Calculated properties

C40 TiSi2 (P6222), at 1.5 GPa by PBEsol+DMFT -> long-time d-shell moment in the paramagnet (maximum over sites) 0.052 μB, max. instantaneous d moment 1.637 μB, mass enhancement m*/m 1.094
MoCdF6 (R-3), +1.6% biaxial strain in the (0001) plane by PBEsol+DMFT -> long-time d-shell moment in the paramagnet (maximum over sites) 1.868 μB, max. instantaneous d moment 2.091 μB
CrV3P4 (Pm) by PBEsol+DMFT -> long-time d-shell moment in the paramagnet (maximum over sites) 0.354 μB, max. instantaneous d moment 1.985 μB, mass enhancement m*/m 1.331
SrRh4P3 (P4/mmm) by PBEsol+DMFT -> long-time d-shell moment in the paramagnet (maximum over sites) 0.041 μB, max. instantaneous d moment 1.198 μB, mass enhancement m*/m 1.059
GaMnGe (P4/nmm), +1% biaxial strain in the (001) plane by PBEsol+DMFT -> long-time d-shell moment in the paramagnet (maximum over sites) 1.855 μB, max. instantaneous d moment 2.550 μB
FeTe (I4/m) by PBEsol+DMFT -> long-time d-shell moment in the paramagnet (maximum over sites) 2.146 μB, max. instantaneous d moment 2.540 μB
V2Mn4GeSi (P4/mmm), P4/mmm order with 100% unlike pairs by PBEsol+DMFT -> long-time d-shell moment in the paramagnet (maximum over sites) 0.403 μB, max. instantaneous d moment 1.919 μB, mass enhancement m*/m 1.496
CoFe2 (Cmcm) by PBEsol+DMFT -> long-time d-shell moment in the paramagnet (maximum over sites) 0.924 μB, max. instantaneous d moment 2.027 μB, mass enhancement m*/m 2.074
Ir4Co4RhNb3 (P2/m) by PBEsol+DMFT -> long-time d-shell moment in the paramagnet (maximum over sites) 0.289 μB, max. instantaneous d moment 1.706 μB, mass enhancement m*/m 1.363
Nb2BiS6 (C2/m) by PBEsol+DMFT -> long-time d-shell moment in the paramagnet (maximum over sites) 0.000 μB, max. instantaneous d moment 1.659 μB, mass enhancement m*/m 1.068
VSCl (C2/m), -1.6% uniaxial strain along [010] by PBEsol+DMFT -> long-time d-shell moment in the paramagnet (maximum over sites) 0.686 μB, max. instantaneous d moment 1.893 μB, mass enhancement m*/m 1.871
Sn2CoCu4Ag (Pmm2), -1% biaxial strain in the (010) plane by PBEsol+DMFT -> long-time d-shell moment in the paramagnet (maximum over sites) 0.927 μB, max. instantaneous d moment 1.561 μB, mass enhancement m*/m 2.069
Au4V (C2/m), +3% biaxial strain in the (100) plane by PBEsol+DMFT -> long-time d-shell moment in the paramagnet (maximum over sites) 2.937 μB, max. instantaneous d moment 3.207 μB
Al2Ti (Cmmm) by PBEsol+DMFT -> long-time d-shell moment in the paramagnet (maximum over sites) 0.109 μB, max. instantaneous d moment 1.650 μB, mass enhancement m*/m 1.152
V2NiSi2 (P4/mbm) by PBEsol+DMFT -> long-time d-shell moment in the paramagnet (maximum over sites) 0.349 μB, max. instantaneous d moment 1.916 μB, mass enhancement m*/m 1.372
VPt3 (Pm-3m), +2% biaxial strain in the (001) plane by PBEsol+DMFT -> long-time d-shell moment in the paramagnet (maximum over sites) 1.331 μB, max. instantaneous d moment 2.206 μB, mass enhancement m*/m 2.059
Hf2FeNi9 (P4/mmm) by PBEsol+DMFT -> long-time d-shell moment in the paramagnet (maximum over sites) 2.732 μB, max. instantaneous d moment 2.892 μB
Ir6CrTa (P4/mmm) by PBEsol+DMFT -> long-time d-shell moment in the paramagnet (maximum over sites) 1.459 μB, max. instantaneous d moment 2.478 μB, mass enhancement m*/m 1.904
AuMn (Pm-3m) by PBEsol+DMFT -> long-time d-shell moment in the paramagnet (maximum over sites) 3.807 μB, max. instantaneous d moment 3.899 μB
PdK2Br3Cl (Amm2) by PBEsol+DMFT -> long-time d-shell moment in the paramagnet (maximum over sites) 0.000 μB, max. instantaneous d moment 0.803 μB
MnMoFe2As4 (Pm) by PBEsol+DMFT -> long-time d-shell moment in the paramagnet (maximum over sites) 2.811 μB, max. instantaneous d moment 3.148 μB
NiFe2 (Immm), +2% biaxial strain in the (010) plane, other dimensions held by PBEsol+DMFT -> long-time d-shell moment in the paramagnet (maximum over sites) 1.917 μB, max. instantaneous d moment 2.444 μB, mass enhancement m*/m 4.240
C12H11Cl3CoN6 (P-1), at 0.5 GPa by PBEsol+DMFT -> long-time d-shell moment in the paramagnet (maximum over sites) 2.832 μB, max. instantaneous d moment 2.865 μB
Zr8V (I4/mmm), +3% biaxial strain in the (001) plane, other dimensions held by PBEsol+DMFT -> long-time d-shell moment in the paramagnet (maximum over sites) 1.902 μB, max. instantaneous d moment 2.556 μB